| Compound | Space group | Case | Functional | Remark | Result |
|---|---|---|---|---|---|
| Cu2B2SSe3 | C2 | As substituting for S, 1 in 4 | LDA | doubtful: the moment doesn't fit the electron count, so bands are partly filled on this k-mesh | total spin magnetic moment of the cell 0.712 μB; largest atomic spin magnetic moment 0.226 μB |
| Sn5Se4 | P2_1/c | (010) facet, 11.4-Å-thick slab | LDA | - | IP 4.36 eV |
| Gadox (Gd2O2S) | - | (10-11) facet, 11.8-Å-thick slab | HSE06 | - | largest atomic spin magnetic moment 6.933 μB |
| ZnHg3Te4 | P-43m | - | N12-SX | - | theoretical band gap E_g 0.35 eV |
| SbSeCl | R-3m | sheet, 2 layers | rVV10 | - | energy of cleavage 0.37 J m-2 |
| Ni3AuIn2 | P-6m2 | - | HSE06 | - | electronic DOS in a window of about ±0.4 eV centered on the Fermi energy 0.391 states/eV per atom |
| InAlBP3 | P3m1 | (11-20) surface, 5.6 Å film | r2SCAN+D4 | - | IP 5.07 eV |
| IrPdZnSn | I-4m2 | (100) surface, 6.2 Å film | LDA | - | work function φ 4.52 eV |
| Y2Cu4AlGe3 | C222 | Sb_Ge defect (5-fold site), sublattice concentration 1/9 | r2SCAN | - | substitution energy E_sub 0.18 eV |
| TiP2O6F2 | P-3 | - | rVV10 | without LO-TO splitting | highest phonon wavenumber at q = 0 (without LO–TO splitting) 1082 1/cm |
| MgZn2-type BaMg2 | - | Sr_Ba defect, sublattice concentration 1/12 | r2SCAN | - | substitution energy E_sub 0.00 eV |
| PdTe2 | P-3m1 | Al_Pd defect, sublattice concentration 1/9 | PBEsol | - | substitution energy E_sub 0.36 eV |
| Y4CoAg | C2/c | (010) facet, 12.1-Å-thick slab | PBEsol | - | specific surface energy 0.89 J m-2 |
| TiAu2 | I4/mmm | Cd_Au defect, sublattice concentration 1/18 | r2SCAN | - | substitution energy E_sub 0.87 eV |
| RbIF | I4/mmm | (001) surface, 10.3 Å film | r2SCAN | - | ⟨d_NN⟩ 2.856 angstrom; z_max − z_min of the slab's atomic positions 8.788 angstrom |
| TiW2AgAl5 | Fmm2 | - | MACE-MPA-0 (machine-learned potential) | - | atomic volume 15.5 Å³ per atom |